DFT results

a substrate-free HfO2 film 6 cation layers thick, cut parallel to the (001) plane of the antipolar Pbca crystal (hkl for a 10.0 × 5.2 × 5.0 Å cell, bare, 2 × (Hf → Y) and 1 V_O per 52 Å² cell, dopants mid-slab) was studied in r2SCAN+rVV10 (remark: not checked against measurements; the k-mesh can miss a band edge), where its depth of the valence band maximum below the higher of the two surface vacuum levels equals 7.08 eV, its ionization energy of the surface with the lower vacuum level equals 5.89 eV, its χ (face with higher E_vac) equals 3.40 eV, its electron affinity χ at the face with the lower vacuum level equals 2.21 eV and its calculated band gap (counting any surface states) equals 3.68 eV.
an m-Hf0.5Zr0.5O2 (001) slab in vacuum (P21/c, 6 cation layers) (Hf and Zr in alternate planes, 2×1 cell, bare, doped with 1 Be for Hf and 1 O vacancy per 53 Å² cell, dopants in the second cation layer at the face with the lower vacuum level before doping) was studied in one-shot HSE06 on r2SCAN+rVV10 orbitals and geometries (remark: not checked against measurements; the k-mesh can miss a band edge), where its IP (face with the higher vacuum level prior to doping) equals 8.88 eV, its IP (face with the lower vacuum level prior to doping) equals 8.90 eV, its electron affinity at the face with the higher pre-doping vacuum level equals 3.19 eV, its χ, face with the lower vacuum level pre-doping equals 3.21 eV and its calculated band gap (counting any surface states) equals 5.69 eV.
an m-ZrO2 (-111) slab in vacuum (P21/c, 6 cation layers) (calcium doping in the second cation plane, 1 Ca in place of Zr plus 1 O vacancy per 44 Å², bare surfaces) was studied in one-shot HSE06 on r2SCAN+rVV10 orbitals and geometries (remark: not checked against measurements; includes a move of the O vacancy to the surface; the k-mesh can miss a band edge), where its IE (dopant-side face) equals 6.92 eV, its ionisation potential of the surface furthest from the dopants equals 7.59 eV, its electron affinity χ on the dopant side equals 1.89 eV, its EA (far face) equals 2.56 eV and its calculated band gap (counting any surface states) equals 5.03 eV.
the 10-cation-layer free-standing (110) slab of NaCl-type ZnO (Fm-3m) (2×2 supercell, 3 H2O adsorbed on each surface per 51 Å² cell) was studied in one-shot HSE06 on r2SCAN+rVV10 orbitals and geometries (remark: this method missed its lab check; sensitive to the arrangement of H; the k-mesh can miss a band edge), where its E_vac − E_VBM(bulk) averaged over both surfaces equals 5.53 eV.